Simulation summary

r2SCAN+rVV10//rev-vdW-DF2 run on NH₂NH adsorbed on the (111) face of iridium with an existing adlayer of 3.1 acac/nm², 1.61 nm² cell, acac: acetylacetonate (remark: the same calculation in rev-vdW-DF2 missed its lab check on clean surfaces; the layer rearranges into a higher form than its reference, and a lower one may exist; the layer has a lower arrangement that the search missed; the search may have missed a lower arrangement of the layer) finished: formation energy relative to NH₃(g) and H₂(g) = 1.04 eV
optB88-vdW//rev-vdW-DF2 run on CH3CHI adsorbed on Rh(111) precovered with 1.3 hfac per nm², 1.57 nm² cell, hfac: hexafluoroacetylacetonate (remark: the same calculation in rev-vdW-DF2 missed its lab check on clean surfaces) finished: formation energy w.r.t. CH₄(g) + HI(g) + H₂(g) = 0.02 eV